Relaxed structures from a DFT study of these cases:
- an O vacancy with added H near the interface of SiO2 on the polar faces of 4H-SiC
- an O vacancy near the interface of SiO2 on the polar faces of 4H-SiC

They can include metastable forms and reference structures, such as a clean host or a free molecule. Learned potentials proposed many of the starting structures, and made any amorphous part.

A periodic cell (C91H9O62Si120, net moment 1 μB), relaxed in r2SCAN:
282
Lattice="11.0972 0 0 -0.4268 11.089 0 -0.8096 0.6209 25.9901" pbc="T T T"
C 4.046 4.637 0.502
C 3.158 7.626 0.621
C 7.945 1.041 0.728
C 4.907 1.641 0.656
C 0.959 5.3 0.721
C 6.145 6.863 0.694
C 8.261 9.025 0.698
C 10.837 0.111 0.757
C 1.871 2.382 0.756
C 10 3.049 0.776
C 7.018 3.889 0.769
C 9.17 6.064 0.806
C 0.17 8.287 0.795
C 5.29 9.818 0.774
C 2.302 10.558 0.754
Si 3.607 2.903 1.237
Si 2.741 5.855 1.164
Si 6.58 2.175 1.341
Si 5.725 5.13 1.287
Si 7.841 7.319 1.345
Si 4.865 8.086 1.325
Si 1.882 8.816 1.337
Si 7.02 10.32 1.262
Si 1.445 0.66 1.373
Si 0.591 3.578 1.376
Si 8.724 4.315 1.38
Si -0.238 6.583 1.426
Si 9.97 9.497 1.369
Si 4.018 11.042 1.357
Si 9.619 1.363 1.486
C 2.74 5.842 3.119
C 6.583 2.149 3.228
C 3.607 2.898 3.161
C 5.718 5.109 3.188
C 7.866 7.316 3.227
C 4.868 8.07 3.209
C 1.895 8.802 3.225
C 7.023 10.31 3.183
C 4.024 11.033 3.235
C 1.458 0.666 3.253
C 9.591 1.385 3.321
C 0.608 3.607 3.255
C 8.725 4.353 3.254
C -0.232 6.569 3.28
C 9.99 9.518 3.251
Si 5.3 3.385 3.836
Si 2.329 4.125 3.816
Si 7.428 5.591 3.846
Si 4.439 6.339 3.816
Si 1.487 7.069 3.844
Si 6.582 8.568 3.828
Si 6.161 0.426 3.853
Si 3.174 1.176 3.85
Si 0.2 1.893 3.912
Si 8.288 2.63 3.881
Si 10.435 4.841 3.883
Si 9.572 7.801 3.88
Si 3.597 9.304 3.858
Si 0.609 10.023 3.873
Si 8.716 10.748 3.889
C 6.163 0.413 5.746
C 5.306 3.377 5.737
C 2.336 4.122 5.728
C 7.435 5.591 5.738
C 4.447 6.339 5.721
C 1.486 7.069 5.74
C 6.583 8.561 5.728
C 3.177 1.169 5.753
C 0.194 1.894 5.787
C 8.29 2.628 5.762
C 10.436 4.846 5.762
C 9.578 7.803 5.763
C 3.601 9.299 5.753
C 0.615 10.025 5.767
C 8.717 10.751 5.771
Si 1.475 0.665 6.397
Si 9.572 1.391 6.379
Si 6.579 2.134 6.371
Si 3.606 2.889 6.38
Si 0.633 3.625 6.375
Si 8.721 4.357 6.366
Si 5.723 5.107 6.354
Si 2.756 5.84 6.376
Si -0.223 6.574 6.365
Si 7.859 7.323 6.356
Si 4.878 8.063 6.365
Si 1.901 8.794 6.383
Si 10.004 9.527 6.392
Si 7.009 10.274 6.388
Si 4.031 11.022 6.383
C 8.728 4.354 8.243
C 5.723 5.107 8.238
C -0.216 6.578 8.242
C 7.859 7.328 8.232
C 1.476 0.666 8.286
C 9.573 1.388 8.252
C 6.578 2.123 8.254
C 3.61 2.882 8.28
C 0.641 3.625 8.254
C 2.756 5.838 8.275
C 4.884 8.06 8.26
C 1.904 8.793 8.274
C 10.008 9.531 8.276
C 7.011 10.275 8.28
C 4.032 11.017 8.281
Si 10.036 3.103 8.846
Si 6.99 3.854 8.834
Si 9.16 6.11 8.825
Si 7.871 0.913 8.91
Si 4.88 1.648 8.934
Si 1.907 2.398 8.919
Si 4.031 4.605 8.914
Si 1.051 5.343 8.907
Si 6.163 6.826 8.884
Si 3.187 7.561 8.913
Si 0.195 8.297 8.897
Si 8.293 9.042 8.899
Si 5.306 9.78 8.917
Si 2.329 10.519 8.911
Si -0.667 11.262 8.903
C 10.05 3.091 10.707
C 6.985 3.843 10.685
C 9.163 6.115 10.674
C 7.877 0.916 10.819
C 1.908 2.405 10.825
C 4.038 4.604 10.823
C 1.053 5.339 10.819
C 6.168 6.822 10.78
C 3.195 7.561 10.82
C 0.193 8.29 10.787
C 8.294 9.04 10.795
C 5.31 9.777 10.823
C 2.328 10.519 10.801
C -0.669 11.269 10.794
C 4.88 1.644 10.863
Si 8.732 4.35 11.103
Si 1.472 0.67 11.405
Si 9.585 1.421 11.447
Si 6.607 2.157 11.447
Si 5.772 5.087 11.389
Si -0.256 6.557 11.399
Si 7.882 7.294 11.391
Si 1.897 8.792 11.416
Si 10.012 9.537 11.393
Si 7.019 10.274 11.441
Si 3.602 2.894 11.497
Si 0.604 3.617 11.453
Si 2.766 5.838 11.459
Si 4.906 8.05 11.461
Si 4.023 10.992 11.478
C 8.742 4.334 12.828
C 1.477 0.672 13.262
C 5.82 5.072 13.269
C -0.281 6.528 13.303
C 7.904 7.265 13.29
C 1.883 8.787 13.29
C 10.017 9.552 13.261
C 7.023 10.275 13.332
C 9.583 1.447 13.421
C 6.624 2.168 13.378
C 0.567 3.62 13.407
C 2.788 5.849 13.37
C 4.931 8.04 13.401
C 4.024 10.972 13.403
C 3.589 2.91 13.46
Si 7.64 5.431 13.804
Si 8.358 2.873 13.883
Si 10.198 4.787 13.856
Si 4.563 6.286 13.933
Si 1.425 7.065 13.905
Si 9.6 7.81 13.852
Si 0.619 10.036 13.874
Si 8.733 10.774 13.928
Si 6.173 0.425 13.972
Si 3.164 1.137 13.961
Si 0.22 1.87 13.982
Si 5.356 3.402 13.959
Si 2.252 4.179 14.042
Si 6.67 8.522 13.972
Si 3.57 9.2 14.015
C 8.723 4.398 15.153
H 1.263 7.142 15.354
O 9.546 7.947 15.484
O 0.663 10.202 15.519
O 6.062 0.453 15.591
O 2.942 1.02 15.594
O 0.404 1.657 15.648
O 5.545 3.607 15.588
O 4.811 6.136 15.566
O 7.001 8.571 15.607
O 3.374 8.885 15.624
O 8.746 10.526 15.561
O 2.005 4.432 15.664
Si 8.504 9.017 16.137
Si 1.5 0.541 16.198
H 8.703 4.436 16.239
Si 5.209 4.88 16.53
Si 6.262 0.784 17.148
Si 2.426 5.07 17.101
O 2.501 6.683 17.08
Si 3.145 8.17 17.074
H 10.438 1.768 17.155
O 7.542 1.76 17.292
O 3.906 4.502 17.411
O 4.99 1.611 17.74
O 6.289 5.246 17.671
O 8.792 8.987 17.703
O 4.594 8.16 17.78
O 1.193 11.475 17.807
O 6.072 10.439 17.885
O 10.074 1.562 18.027
O 2.113 9.032 17.993
O 1.523 4.536 18.331
Si 8.64 2.165 18.408
O 8.726 3.791 18.523
Si 2.351 10.552 18.534
Si 5.604 9.076 18.638
O 8.991 6.506 18.69
Si 8.427 8.011 18.937
O 6.816 8.081 19.024
Si 4.606 2.252 19.181
O 3.026 2.587 19.321
Si 5.906 5.072 19.279
O 5.49 3.534 19.539
Si 8.731 5.104 19.477
Si 1.902 3.688 19.677
H 4.864 5.996 19.713
O 8.153 1.474 19.794
H -0.198 10.337 19.937
O 4.904 9.526 20.016
O 7.263 5.283 20.139
O 0.549 2.987 20.225
O 2.519 10.599 20.188
O 5.005 1.133 20.27
O 9.065 8.611 20.279
O 9.835 4.885 20.629
Si 4.094 10.744 20.691
O 2.433 4.675 20.881
Si 9.982 9.779 20.927
Si 8.59 1.23 21.329
Si -0.505 3.616 21.299
O 9.027 10.961 21.498
O 9.517 2.504 21.731
O 1.037 6.73 21.752
O -0.278 9.058 22.12
O 7.252 1.101 22.243
Si 1.644 5.281 22.173
O 4.522 10.679 22.246
O 0.411 4.243 22.503
Si 0.172 7.658 22.762
Si 5.594 11.561 23.1
O 9.952 6.797 23.198
O 2.525 5.548 23.505
O 5.165 1.554 23.896
O 8.823 4.459 24.092
O 1.124 7.929 24.052
O 4.069 3.706 24.219
O 9.747 2.025 24.31
O 5.071 5.99 24.311
O 3.923 8.184 24.265
O 6.662 8.251 24.274
O 2.382 10.126 24.332
O 8.71 10.358 24.347
O 6.177 10.669 24.298
O -0.016 11.228 24.328
O 2.572 1.602 24.379
Si 9.579 5.877 24.466
Si 3.662 5.188 24.605
Si 4.022 2.221 24.775
Si 5.308 7.515 24.817
Si 2.429 8.568 24.762
Si 7.309 9.668 24.835
Si 1.48 11.319 24.903
Si 9.62 11.621 24.884
Si 8.785 3.121 25.038
O 7.43 2.145 25.32
O -0.104 5.664 25.28
O 8.535 6.763 25.347
H 0.984 3.015 25.651
H 6.24 4.496 25.665
H -0.657 8.862 25.69
H 4.447 10.451 25.671

A periodic cell (C91H9O62Si120, charge -1), relaxed in r2SCAN:
282
Lattice="11.0972 0 0 -0.4268 11.089 0 -0.8096 0.6209 25.9901" pbc="T T T"
C 4.082 4.596 0.504
C 3.2 7.599 0.63
C 7.983 1.006 0.749
C 4.938 1.622 0.699
C 0.998 5.273 0.743
C 6.199 6.84 0.673
C 10.877 0.09 0.8
C 1.907 2.356 0.785
C 10.034 3.028 0.804
C 7.059 3.859 0.784
C 9.205 6.039 0.842
C 0.208 8.27 0.825
C 8.323 9.007 0.804
C 5.349 9.796 0.764
C 2.346 10.534 0.781
Si 2.781 5.828 1.169
Si 7.114 10.246 1.24
Si 3.64 2.878 1.264
Si 5.772 5.114 1.279
Si 7.902 7.356 1.329
Si 4.925 8.065 1.31
Si 1.478 0.632 1.399
Si 6.626 2.142 1.358
Si 0.625 3.553 1.399
Si 8.759 4.298 1.406
Si -0.205 6.568 1.442
Si 1.917 8.791 1.351
Si 9.962 9.461 1.391
Si 4.071 11.007 1.371
Si 9.651 1.333 1.511
C 2.775 5.823 3.131
C 6.617 2.133 3.249
C 3.639 2.883 3.185
C 5.752 5.093 3.192
C 4.909 8.054 3.208
C 1.933 8.784 3.244
C 7.05 10.303 3.211
C 1.495 0.649 3.28
C 9.624 1.368 3.348
C 0.64 3.59 3.279
C 8.756 4.332 3.28
C -0.198 6.552 3.3
C 7.897 7.283 3.251
C 10.042 9.506 3.295
C 4.062 11.013 3.253
Si 5.335 3.372 3.843
Si 2.361 4.11 3.829
Si 4.477 6.327 3.815
Si 6.628 8.556 3.827
Si 6.201 0.406 3.868
Si 3.21 1.157 3.863
Si 0.231 1.874 3.929
Si 8.321 2.611 3.899
Si 10.464 4.827 3.897
Si 7.461 5.58 3.858
Si 1.519 7.054 3.853
Si 9.598 7.789 3.89
Si 3.637 9.283 3.862
Si 0.642 10.005 3.894
Si 8.746 10.724 3.902
C 2.362 4.114 5.745
C 4.475 6.33 5.73
C 6.611 8.551 5.743
C 6.188 0.408 5.769
C 3.206 1.159 5.77
C 0.221 1.884 5.808
C 8.317 2.617 5.784
C 5.333 3.37 5.751
C 10.461 4.836 5.781
C 7.46 5.577 5.76
C 1.514 7.06 5.756
C 9.605 7.792 5.783
C 3.631 9.289 5.766
C 0.649 10.017 5.794
C 8.745 10.742 5.793
Si 1.503 0.656 6.409
Si 9.598 1.38 6.392
Si 6.604 2.126 6.382
Si 3.634 2.881 6.387
Si 0.658 3.617 6.386
Si 8.745 4.348 6.379
Si 5.75 5.099 6.363
Si 2.784 5.834 6.383
Si -0.198 6.567 6.375
Si 7.884 7.314 6.363
Si 4.909 8.055 6.37
Si 1.931 8.785 6.393
Si 10.031 9.518 6.401
Si 7.035 10.265 6.396
Si 4.059 11.013 6.392
C 7.88 7.326 8.247
C 1.496 0.665 8.303
C 9.594 1.386 8.269
C 6.599 2.123 8.27
C 3.631 2.881 8.292
C 0.661 3.623 8.269
C 8.748 4.352 8.262
C 5.743 5.106 8.253
C 2.777 5.836 8.287
C -0.195 6.576 8.257
C 4.905 8.057 8.273
C 1.926 8.79 8.289
C 10.028 9.529 8.293
C 7.032 10.273 8.295
C 4.052 11.014 8.294
Si 7.009 3.854 8.845
Si 9.179 6.111 8.836
Si 7.89 0.912 8.92
Si 4.899 1.647 8.94
Si 1.927 2.397 8.927
Si 10.054 3.102 8.857
Si 4.051 4.604 8.921
Si 1.069 5.344 8.915
Si 6.183 6.827 8.893
Si 3.207 7.561 8.919
Si 0.214 8.296 8.907
Si 8.313 9.04 8.909
Si 5.327 9.779 8.924
Si 2.349 10.518 8.918
Si -0.649 11.26 8.914
C 10.062 3.095 10.722
C 6.998 3.85 10.699
C 9.175 6.121 10.69
C 7.889 0.922 10.835
C 1.921 2.411 10.835
C 4.051 4.611 10.832
C 1.063 5.347 10.829
C 6.183 6.83 10.795
C 3.208 7.568 10.828
C 0.205 8.296 10.802
C 8.309 9.044 10.811
C 5.324 9.785 10.832
C 2.341 10.525 10.807
C -0.657 11.272 10.809
C 4.893 1.653 10.873
Si 8.745 4.356 11.114
Si 1.485 0.676 11.409
Si 5.785 5.095 11.398
Si -0.247 6.565 11.412
Si 7.896 7.301 11.407
Si 1.909 8.801 11.419
Si 10.024 9.541 11.41
Si 9.597 1.425 11.458
Si 6.618 2.166 11.457
Si 3.614 2.903 11.502
Si 0.616 3.625 11.456
Si 2.777 5.847 11.459
Si 4.919 8.061 11.465
Si 7.034 10.279 11.451
Si 4.036 11.001 11.478
C 8.748 4.345 12.84
C 1.485 0.683 13.264
C 5.825 5.089 13.28
C -0.279 6.543 13.322
C 7.911 7.277 13.313
C 1.888 8.804 13.291
C 10.023 9.56 13.285
C 7.032 10.284 13.344
C 9.589 1.455 13.437
C 6.629 2.184 13.394
C 0.572 3.633 13.405
C 2.792 5.866 13.367
C 4.935 8.06 13.405
C 4.032 10.989 13.399
C 3.592 2.927 13.469
Si 7.646 5.443 13.817
Si 8.365 2.883 13.894
Si 10.205 4.798 13.864
Si 4.562 6.309 13.927
Si 1.431 7.083 13.902
Si 9.603 7.824 13.889
Si 0.627 10.051 13.884
Si 6.18 0.435 13.969
Si 3.171 1.152 13.96
Si 0.23 1.885 13.978
Si 5.356 3.422 13.97
Si 2.251 4.2 14.04
Si 6.672 8.535 13.988
Si 3.572 9.225 14.009
Si 8.739 10.782 13.952
C 8.731 4.409 15.165
H 1.27 7.174 15.348
O 9.535 7.967 15.527
O 0.667 10.226 15.529
O 6.074 0.437 15.585
O 2.952 1.033 15.589
O 0.421 1.687 15.638
O 5.522 3.652 15.6
O 4.786 6.183 15.561
O 6.989 8.586 15.628
O 3.358 8.947 15.619
O 8.742 10.533 15.59
O 1.972 4.49 15.653
Si 1.514 0.57 16.199
Si 8.483 9.03 16.182
H 8.712 4.452 16.251
Si 5.171 4.931 16.528
Si 6.17 0.836 17.134
H 10.376 1.841 17.06
Si 2.375 5.151 17.084
O 2.448 6.764 17.073
Si 3.089 8.255 17.066
O 7.426 1.837 17.307
O 3.852 4.572 17.398
O 4.838 1.651 17.593
O 6.237 5.313 17.674
O 1.59 0.461 17.798
O 4.525 8.208 17.782
O 8.716 9.015 17.765
O 9.997 1.642 17.927
O 5.931 10.516 17.933
O 2.104 9.153 17.964
O 1.446 4.639 18.303
Si 8.58 2.237 18.37
O 8.674 3.864 18.513
Si 5.478 9.143 18.675
O 8.882 6.579 18.759
Si 1.392 10.306 18.845
Si 4.472 2.303 19.036
Si 8.3 8.076 19.021
O 6.689 8.156 19.065
O 2.911 2.662 19.238
Si 5.824 5.09 19.268
O 5.401 3.543 19.44
H 0.108 9.858 19.368
Si 8.644 5.151 19.504
Si 1.808 3.766 19.638
H 4.778 6.004 19.716
O 8.143 1.537 19.755
O 4.896 1.139 20.047
O 4.712 9.567 20.03
O 2.339 10.7 20.116
O 0.452 3.067 20.181
O 7.164 5.278 20.156
O 8.833 8.635 20.419
Si 3.887 10.839 20.589
O 9.745 4.938 20.658
O 2.369 4.722 20.849
Si 8.484 1.319 21.314
Si -0.574 3.666 21.303
O 8.876 11.023 21.514
O 9.457 2.549 21.739
O 1.022 6.771 21.79
Si 9.003 9.416 21.835
O 7.061 1.329 22.112
Si 1.618 5.301 22.179
O 4.215 10.974 22.152
O -0.545 9.012 22.258
O 0.374 4.269 22.488
Si 0.125 7.653 22.825
Si 5.491 11.598 22.953
O 9.953 6.713 23.231
O 2.54 5.463 23.498
O 6.246 10.364 23.603
Si 7.541 9.414 23.71
O 5.26 1.347 24.145
O 8.842 4.409 24.112
O 1.134 7.928 24.066
O 6.717 8.038 24.117
O 4.146 3.625 24.21
O 9.816 2.014 24.338
O 5.069 5.938 24.308
O 3.954 8.152 24.253
O 2.406 10.097 24.349
O 2.618 1.565 24.402
O 8.685 10.409 24.393
O 0.004 11.195 24.379
Si 9.6 5.81 24.515
Si 3.69 5.109 24.602
Si 4.069 2.16 24.837
Si 5.352 7.47 24.793
Si 2.466 8.54 24.774
Si 1.507 11.288 24.932
Si 9.636 11.605 24.939
Si 8.828 3.081 25.071
O 7.491 2.097 25.338
O -0.064 5.622 25.301
O 8.57 6.705 25.381
H 1.018 2.987 25.68
H 6.293 4.466 25.679
H -0.642 8.853 25.721
H 4.521 10.432 25.659

A periodic cell (C91H9O62Si120, charge +1), relaxed in r2SCAN:
282
Lattice="11.0972 0 0 -0.4268 11.089 0 -0.8096 0.6209 25.9901" pbc="T T T"
C 4.054 4.633 0.511
C 3.168 7.625 0.641
C 7.949 1.034 0.743
C 4.916 1.635 0.661
C 0.966 5.294 0.734
C 6.151 6.859 0.712
C 8.272 9.022 0.718
C 10.844 0.109 0.773
C 1.877 2.379 0.765
C 10.004 3.044 0.786
C 7.024 3.885 0.78
C 9.176 6.06 0.819
C 0.178 8.285 0.807
C 5.297 9.813 0.788
C 2.31 10.554 0.764
Si 3.614 2.899 1.246
Si 2.747 5.85 1.176
Si 5.732 5.125 1.302
Si 4.873 8.083 1.345
Si 7.026 10.317 1.28
Si 1.454 0.659 1.386
Si 6.587 2.172 1.353
Si 0.597 3.573 1.389
Si 8.729 4.312 1.394
Si -0.231 6.58 1.437
Si 7.849 7.314 1.361
Si 1.889 8.814 1.351
Si 9.98 9.495 1.387
Si 4.025 11.038 1.369
Si 9.624 1.361 1.502
C 2.746 5.84 3.129
C 6.589 2.148 3.239
C 3.614 2.897 3.169
C 5.724 5.108 3.2
C 7.873 7.315 3.24
C 4.875 8.07 3.224
C 1.901 8.802 3.237
C 7.03 10.308 3.197
C 4.03 11.033 3.245
C 1.465 0.665 3.264
C 9.597 1.385 3.334
C 0.613 3.605 3.266
C 8.731 4.352 3.265
C -0.225 6.568 3.29
C 9.997 9.518 3.265
Si 5.305 3.384 3.845
Si 2.335 4.124 3.824
Si 4.445 6.338 3.826
Si 6.589 8.568 3.841
Si 6.167 0.426 3.863
Si 3.18 1.176 3.859
Si 0.206 1.892 3.923
Si 8.294 2.629 3.892
Si 10.441 4.84 3.893
Si 7.435 5.59 3.858
Si 1.493 7.069 3.853
Si 9.58 7.8 3.891
Si 3.603 9.304 3.869
Si 0.616 10.024 3.884
Si 8.723 10.747 3.901
C 5.311 3.379 5.746
C 2.341 4.124 5.736
C 7.441 5.593 5.749
C 4.453 6.341 5.73
C 1.493 7.072 5.749
C 6.59 8.563 5.739
C 6.169 0.415 5.756
C 3.183 1.172 5.762
C 0.2 1.895 5.797
C 8.296 2.63 5.773
C 10.442 4.848 5.772
C 9.585 7.806 5.773
C 3.607 9.302 5.762
C 0.621 10.028 5.778
C 8.723 10.753 5.782
Si 1.481 0.668 6.404
Si 9.578 1.394 6.387
Si 6.585 2.137 6.378
Si 3.611 2.892 6.386
Si 0.639 3.627 6.381
Si 8.727 4.36 6.374
Si 5.729 5.109 6.361
Si 2.762 5.843 6.381
Si -0.216 6.577 6.372
Si 7.865 7.326 6.363
Si 4.884 8.065 6.37
Si 1.907 8.797 6.389
Si 10.01 9.53 6.4
Si 7.015 10.276 6.395
Si 4.036 11.025 6.39
C 5.729 5.111 8.245
C -0.21 6.583 8.25
C 7.866 7.333 8.24
C 1.481 0.672 8.295
C 9.579 1.393 8.261
C 6.583 2.129 8.262
C 3.615 2.887 8.288
C 0.646 3.63 8.262
C 8.733 4.359 8.253
C 2.762 5.843 8.281
C 4.889 8.065 8.267
C 1.909 8.799 8.282
C 10.013 9.537 8.286
C 7.016 10.281 8.287
C 4.036 11.023 8.289
Si 6.996 3.86 8.839
Si 9.166 6.116 8.828
Si 7.876 0.92 8.913
Si 4.885 1.655 8.936
Si 1.912 2.403 8.924
Si 10.041 3.109 8.851
Si 4.037 4.61 8.916
Si 1.056 5.349 8.909
Si 6.168 6.831 8.884
Si 3.191 7.567 8.913
Si 0.201 8.302 8.902
Si 8.299 9.048 8.903
Si 5.311 9.786 8.917
Si 2.334 10.525 8.915
Si -0.662 11.268 8.907
C 10.055 3.1 10.714
C 6.99 3.851 10.694
C 9.169 6.123 10.68
C 7.881 0.926 10.825
C 1.912 2.412 10.836
C 4.043 4.613 10.828
C 1.057 5.347 10.822
C 6.174 6.829 10.782
C 3.197 7.57 10.822
C 0.199 8.299 10.796
C 8.299 9.049 10.801
C 5.314 9.787 10.824
C 2.331 10.528 10.809
C -0.663 11.278 10.803
C 4.885 1.655 10.87
Si 8.737 4.359 11.107
Si 1.476 0.678 11.41
Si 9.589 1.431 11.445
Si 5.777 5.095 11.39
Si -0.251 6.565 11.401
Si 7.888 7.301 11.386
Si 4.911 8.058 11.446
Si 1.903 8.801 11.418
Si 10.018 9.546 11.395
Si 7.023 10.285 11.438
Si 6.611 2.167 11.451
Si 3.606 2.905 11.497
Si 0.608 3.628 11.453
Si 2.769 5.847 11.452
Si 4.029 11.004 11.471
C 8.746 4.346 12.833
C 1.48 0.681 13.28
C 5.823 5.083 13.278
C -0.274 6.539 13.31
C 7.909 7.274 13.286
C 1.892 8.8 13.304
C 10.022 9.563 13.268
C 7.023 10.287 13.332
C 9.584 1.459 13.424
C 6.627 2.179 13.392
C 0.572 3.636 13.414
C 2.79 5.863 13.364
C 4.935 8.05 13.382
C 4.029 10.988 13.402
C 3.59 2.924 13.471
Si 7.644 5.444 13.806
Si 9.603 7.817 13.848
Si 8.361 2.886 13.886
Si 10.2 4.801 13.861
Si 4.561 6.301 13.913
Si 1.431 7.075 13.906
Si 0.622 10.041 13.88
Si 8.733 10.786 13.923
Si 6.176 0.436 13.973
Si 3.172 1.153 13.958
Si 0.216 1.89 13.969
Si 5.357 3.415 13.965
Si 2.256 4.2 14.043
Si 6.669 8.529 13.95
Si 3.59 9.217 13.987
C 8.726 4.411 15.16
H 1.291 7.155 15.359
O 9.541 7.956 15.48
O 0.673 10.21 15.546
O 6.033 0.456 15.601
O 2.951 1.036 15.608
O 5.523 3.625 15.604
O 4.782 6.175 15.559
O 6.981 8.572 15.589
O 3.453 8.919 15.62
O 8.733 10.535 15.559
O 0.396 1.682 15.651
O 2.012 4.491 15.669
Si 1.494 0.574 16.15
Si 8.48 9.019 16.109
H 8.708 4.453 16.246
Si 5.208 4.923 16.516
Si 3.303 8.16 17.031
H 10.295 1.744 17.07
Si 2.432 5.125 17.102
O 2.518 6.756 17.132
Si 6.204 0.734 17.163
O 7.349 1.841 17.385
O 3.91 4.556 17.416
O 6.295 5.319 17.642
O 8.743 8.977 17.672
O 1.626 0.444 17.808
O 4.807 1.299 17.846
O 4.729 8.106 17.77
O 9.935 1.499 17.933
O 6.146 10.399 17.859
O 2.386 9.178 17.982
O 1.525 4.595 18.329
Si 8.56 2.172 18.416
O 8.736 3.79 18.524
O 8.97 6.508 18.699
Si 5.674 9.072 18.656
Si 2.061 10.532 18.667
Si 8.485 8.036 18.944
Si 4.569 2.229 19.181
Si 5.91 5.044 19.232
O 6.882 8.168 19.217
O 3.007 2.619 19.307
O 5.548 3.468 19.339
Si 8.722 5.101 19.481
Si 1.89 3.738 19.671
H 4.836 5.9 19.724
O 8.13 1.486 19.818
O 4.789 9.606 19.898
O 7.242 5.246 20.127
O 9.329 8.688 20.133
O 0.538 3.022 20.197
O 2.521 10.758 20.159
O 4.969 1.226 20.386
O 9.822 4.902 20.637
Si 4.136 10.806 20.727
O 2.439 4.703 20.876
Si 8.612 1.239 21.338
Si -0.504 3.635 21.3
O 9.109 11.003 21.434
Si 9.275 9.4 21.586
O 9.527 2.517 21.732
O 1.052 6.753 21.774
Si 1.658 5.295 22.184
O -0.376 9.025 22.237
O 4.582 10.627 22.248
O 7.281 1.065 22.259
H 8.137 8.834 22.308
O 0.427 4.25 22.492
Si 0.176 7.628 22.824
Si 5.623 11.553 23.134
O 9.965 6.732 23.209
O 2.543 5.542 23.51
O 5.152 1.542 23.871
O 8.811 4.439 24.103
O 1.139 7.901 24.095
O 4.083 3.7 24.224
O 9.744 2.018 24.317
O 5.079 5.988 24.322
O 3.933 8.184 24.28
O 6.665 8.249 24.301
O 2.376 10.115 24.331
O 6.185 10.666 24.333
O -0.013 11.229 24.341
O 2.58 1.593 24.382
O 8.715 10.363 24.357
Si 9.576 5.843 24.494
Si 3.675 5.181 24.62
Si 4.027 2.216 24.782
Si 5.313 7.509 24.841
Si 2.442 8.564 24.791
Si 7.32 9.66 24.867
Si 1.484 11.313 24.915
Si 9.63 11.625 24.909
Si 8.78 3.107 25.055
O 7.425 2.133 25.331
O -0.101 5.644 25.296
O 8.541 6.752 25.357
H 0.987 3.012 25.66
H 6.248 4.495 25.676
H -0.65 8.863 25.702
H 4.453 10.444 25.686
